With r²SCAN, we obtain for layered hexagonal (held flat) Al0.83Sc0.17N with O on 12.5% of the anion sites and compensating vacancies on 4.17% of the cation sites (stress-free, one quasi-random Al38Sc8N42O6 cell) (remark: not checked against measurements) a ΔE vs. wurtzite (B4) of 135.8 meV per formula unit.